Computed values

Sr5Ti5O13 [P-1] by DFT (r2SCAN) -> density 4.89 g cm⁻³, E_hull (compound itself excluded from the hull) 57 meV per atom, cohesive energy (E_coh) 6.24 eV per atom, DOS at the Fermi level 0.20 per eV per atom